| Compound | Symmetry | Case | Method | Remark | Result |
|---|---|---|---|---|---|
| tetragonal Cu7Ag3 | P4/mmm | (110)-oriented surface, d_slab = 4.0 Å | EAM (force field) | - | surface energy 1.18 J/m² |
| triclinic RbSbF3Br | P-1 | (010)-oriented surface, d_slab = 13.6 Å | DFT-PBEsol | - | surface energy 0.15 J/m² |
| rhombohedral CdRb2K2P2 | R3m | - | PET-OMat-S (machine-learned potential) | - | volume 39.3 Å³ per atom |
| cubic ZnY4Se3 | Pm-3m | neutral Se interstitial, 32-atom host supercell | DFT-PBEsol | - | computed gap between filled and empty levels 0.000 eV |
| hexagonal VSe2 | P-6m2 | freestanding sheet, 4 ML | r2SCAN+D3(BJ) | - | mean distance to the nearest neighbour 2.488 Å; height between the outermost atoms 22.21 Å; mean spacing of the layers 6.348 Å |
| triclinic As2OS2 | P1 | - | HSE06+D3 | - | volume 21.8 Å³ per atom |
| PtCo3Rh2Al6 | Amm2 | - | HISS | doubtful | net moment 0.31 μB per atom |
| cubic ZnScMg2 | F-43m | neutral Sc-on-Mg antisite defect (next to 4 Mg and 4 Zn), 32-atom host supercell | DFT (LDA) | - | density of states within about 0.4 eV of the Fermi level 0.506 states/eV per atom |